Calculated properties

Compound	Space group	System	Theory	Remark	Change in unrelaxed cleavage energy per Zn atom with respect to the pristine crystal [eV]	Critical cleavage stress σ<sub>c</sub> for rigid separation, estimated at the PBEsol peak-stress opening [GPa]	Relative shift of the maximum traction from the pure-crystal value, estimated at the opening of maximum traction in PBEsol [%]
Co (cobalt)	P6<sub>3</sub>/mmc	(0001) cleavage through a layer of substitutional Zn on Co sites, 4.78 Zn per nm² or 1 per 4 primitive cells of the plane, neutral cell, cut between atomic planes 1.98 Å apart	r2SCAN+rVV10 on rescaled PBEsol geometries	not checked against measurements	-0.65	33.2	-10.0